DFT results

HSE06 predicts that VRu3Te6 (space group #148) (remark: doubtful: the cell and its end members may not have kept one structure) has an energy of mixing from Ru2Te3 and V2Te3 in the R-3 structure of 23.02 meV/atom.